DFT results

formula; symmetry; system; method; remark; result; experimental value
triclinic C4H6O2Se2; P-1; -; r2SCAN+D3(BJ); -; lowest q = 0 optical phonon frequency ν_opt (minus sign if imaginary) 43.01 cm^-1; -
orthorhombic TiRuAl; Amm2; -; rev-vdW-DF2; -; mean atomic volume 15.4 Å³/atom; -
tetragonal MnAu4CuGa2; P4/mmm; -; DFT-LDA; not the ground state; "N(E) within ~0.2 eV of E_F 0.341 states/eV per atom; spin polarization ratio near the Fermi energy -5.86 %; largest atomic spin magnetic moment 3.479 μ_B"; -
trigonal ZnTiF6; P-31c; -; SevenNet-0 (machine-learned potential); -; formation energy -2.96 eV atom⁻¹; -
rhombohedral GdCuO2; R-3m; -; DFT (PBEsol); -; formation energy -2.38 eV atom⁻¹; -
tetragonal YTiMoIr2; I-4m2; -; DFT (r2SCAN); -; "mass density 10.66 g cm⁻³; mean nearest-neighbor separation 2.673 Å; cell length a 4.304 Å; unit cell dimension c 10.38 Å; average Mo-site bond length (4 nearest neighbors) 2.515 Å"; -
orthorhombic CTe2; Cmce; pressure: 3 GPa; vdW-DF-C09; -; mean atomic volume 25.0 Å³/atom; -
rhombohedral Sb4Te3; R-3m; -3% [11-20] uniaxial strain; DFT (PBEsol); doubtful: it relaxed to a cell whose proportions differ from the given one's by over 8%; "strain energy 4.467 meV atom⁻¹; stress along the uniaxial loading direction (positive for tension) -1.450 GPa"; -
SiGe3; P-4m2; -; DFT (r2SCAN); -; "mass density 4.633 g cm⁻³; mean nearest-neighbor separation 2.419 Å; cell length a 3.966 Å; unit cell dimension c 5.606 Å; average Si-site bond length (4 nearest neighbors) 2.409 Å"; -
orthorhombic Co5NiSn6; Cmmm; -; DFT (PBEsol); -; "N(E) within ~0.4 eV of E_F 0.765 states/eV per atom; spin polarization ratio near the Fermi energy -29.37 %; largest atomic spin magnetic moment 0.613 μ_B"; -
rhombohedral ordered Hg0.5Zn0.5O; R-3m; (10-10)-plane biaxial strain: -0.8%; DD-r2SCANH; doubtful: a label or description may not fit the structure that was computed; theoretical band-gap energy 2.77 eV; -
tetragonal Rb2TlAlCl6; P4/mmm; -; TPSS; -; theoretical band-gap energy 0.00 eV; -
trigonal Ti3C2; P-3m1; -; OFR2; -; mean atomic volume 11.9 Å³/atom; -
TiBi2ScO6; R3; -; hybrid DFT (HSE06); doubtful: a missing or small moment may come from starting with too little spin, or none; N(E) within ~0.2 eV of E_F 0.157 states/eV per atom; -
tetragonal FeCoIn; I4mm; -; LDA (VWN); -; "N(E) within ~0.2 eV of E_F 0.841 states/eV per atom; average electron speed at the Fermi level 3.178 10⁵ m/s; spin polarization ratio near the Fermi energy -50.52 %; largest atomic spin magnetic moment 2.398 μ_B"; -
tetragonal Al2Se3; I4_1md; -; mBEEF; -; theoretical band-gap energy 3.46 eV; Al2Se3 (wurtzite, P63mc): band gap = 3.1 eV (298 K)
tetragonal ordered Sn0.25Ge0.5Si0.25O2; P-4; -; DFT (r2SCAN); -; median ħω of optical transitions 11.03 eV; -
cubic ordered SrZr0.5Hf0.5O3; Fm-3m; cell parameters taken from Sr2ZrTiO6; mTASK; doubtful; hole conductivity effective mass (directional harmonic mean) 1.239 m0; -
monoclinic ordered SrMg0.5Hg1.5; Cm; -; PET-OMat-S (machine-learned potential); -; bulk modulus 28 GPa; -
trigonal RbCrS2O8; P-3; cell parameters taken from KCrS2O8; hybrid DFT (HSE06); -; theoretical band-gap energy 5.13 eV; -
orthorhombic Zr3NiO; Cmcm; -1% [100] uniaxial strain; DFT (r2SCAN); -; "longest Ni–neighbour distance in the first coordination sphere 2.656 Å; mean lateral strain ε_lat 0.292 %"; -
monoclinic Cu4AlGa2BS8; C2; -; hybrid DFT (HSE06); -; theoretical band-gap energy 2.79 eV; -
tetragonal Sr4Mg5La; P4/mmm; -; DFT (PBEsol); -; formation energy -0.06 eV atom⁻¹; -
tetragonal K2AlH5; P4/mmm; -; DFT (r2SCAN); -; "second-order elastic constant C13 11.66 GPa; second-order elastic constant C33 66.10 GPa; second-order elastic constant C44 17.92 GPa; isotropic Poisson ratio (VRH) 0.205; longitudinal wave velocity of the polycrystalline aggregate 5.426 km s⁻¹; transverse elastic wave velocity in the polycrystal 3.304 km s⁻¹"; -